Computed values

[PBE] Ti₂GeSi₃ (C2): average DOS within approximately ±0.4 eV of the Fermi level = 0.360 states/eV per atom
[HSE06@PBE] InGaN₂ (Pmc2₁), (010) slab, thickness t = 5.9 Å: ionisation energy = 6.0 eV
[r2SCAN] CsAuO (Cmcm): formation energy per atom = -0.9 eV/atom
[LDA] GeSi₇ (Cmm2), (010) slab, H-capped slab of thickness 14.2 Å: electron affinity χ = 4.2 eV
[PBEsol] AuCuSn₂ (Pnnm), (001) slab, thickness t = 4.4 Å: average DOS within approximately ±0.2 eV of the Fermi level = 0.570 states/eV per atom
[PBEsol] AgAu2 (Immm), Ga substituting for Au, 5.56% Ga: average DOS within approximately ±0.4 eV of the Fermi level = 0.297 states/eV per atom
[PBEsol] BaSrScTaO₆ (F4̄3m): bulk modulus B = 164 GPa
[r2SCAN] SnGeSTe (R3m), (112̄0) slab, thickness t = 4.2 Å: electron affinity χ = 3.8 eV